{"formula": "4H-SiC", "case": "O_C-Sc_Si associate, 4H polytype, charge 0, spin 1/2, on the hexagonal site of C and the quasi-cubic site of Si, about C1 symmetry, nucleus: Si with 4 C at 1.87 to 1.89 Å, 2.93 Å from the atom with the most spin", "xc": "PBEsol on HSE06 geometries", "spin-up minus spin-down electron count in the atom's Voronoi cell [electrons]": 0.029}
{"formula": "polar orthorhombic HfO2", "sg": "Pca21, #29", "case": "Sc_Hf-Si_Hf associate, charge -2, spin 1/2, about C1 symmetry, nucleus: Hf with 7 O at 2.09 to 2.23 Å, 3.32 Å from the atom with the most spin", "xc": "HSE", "remark": "the electron may be partly the host's own", "spin-up minus spin-down electron count in the atom's Voronoi cell [electrons]": 0.004, "atomic d spin population ρd (PAW sphere) [electrons]": 0.003}
{"formula": "baddeleyite (ZrO2)", "case": "Cl_O-Nb_Zr associate, charge -1, spin 1/2, on the O site with 3 Zr at a mean 2.09 Å, about C1 symmetry, nucleus: Nb with 6 O at 2.12 to 2.34 Å and 1 Cl at 2.39 Å, part of the defect and with the most spin", "xc": "r2SCAN on HSE06 geometries", "spin-up minus spin-down electron count in the atom's Voronoi cell [electrons]": 0.819}
{"formula": "ordered Hf0.5Zr0.5O2", "sg": "Pc, #7", "case": "Al_Hf-N_O associate, polar orthorhombic phase, Hf and Zr in alternate (001) planes, charge +1, spin 1/2, on the O site with 2 Hf and 1 Zr at a mean 2.11 Å, about C1 symmetry, nucleus: Hf with 7 O at 2.08 to 2.29 Å, 3.13 Å from the atom with the most spin", "xc": "PBEsol on HSE06 geometries", "spin-up minus spin-down electron count in the atom's Voronoi cell [electrons]": 0.010}